First-principles data

crystal & case & theory & remark & initial-state In 1s core-level binding energy shift relative to the In average in the defect-free film [eV] & initial-state In 1s core-level binding energy shift relative to the same atom in the defect-free structure [eV] \\
\hline
am-InGaZnO$_4$ & In atom (bonded to 5 O; to 6 O without the defect; 2.66 Å from the defect) at an O vacancy holding one H (charge -1; as H on metal; the missing O was bonded to 3 In and 1 Ga; nearest metals Ga at 2.0 Å, Ga at 2.2 Å, In at 2.3 Å, In at 2.3 Å and In at 2.9 Å) & r2SCAN & not checked against measurements; a learned potential made the glass; metals trap two of the electrons, and in HSE06 such forms are almost never as stable as charge +1; includes a lasting rearrangement of the glass; without the cell's charged background, about 0.2 eV higher per unit of positive charge; with the core hole its sign may differ & 0.56 & 0.22 \\